DFT results

formula  symmetry  system  functional  remark  result
Ag2ZnIn2S5  Cm  Cu on Zn's site  the study of a defect (r2SCAN, along one configuration coordinate)  -  room-temperature spectral width of the acceptor emission 0.19 eV
Er$_{4}$OsBr$_{4}$  C2/c, No. 15  -  DD-r2SCANH  4f levels left out  energy by which the lowest direct gap exceeds the band gap with the DD-r2SCANH functional 0.01 eV